Calculated properties

As measured, Co (Fm-3m) has a saturation moment per atom of 1.751 μB (β). With PBE, we obtain for Co (Fm-3m) a total magnetic moment per atom of 1.6 μB/atom.
When unstrained ZnS (phase not stated) is measured, the refractive index is 2.4 (approximate). When unstrained ZnS (wurtzite, P63mc) is measured, the size of the birefringence is 0.004 (single crystal, at 1400 nm). When unstrained ZnS (zinc blende, F-43m) is measured, the electronic permittivity is 5.1. Calculations on wurtzite ZnS (P63mc) (+1% uniaxial strain along [0001], other dimensions held) with PBE yield a lowest zone-center optical phonon frequency (negative if imaginary) of 68.04 cm^-1, a relative permittivity εr (electronic contribution, averaged over directions) of 5.858, a mean long-wavelength refractive index of 2.420 and a birefringence Δn (ne − no) of 0.031.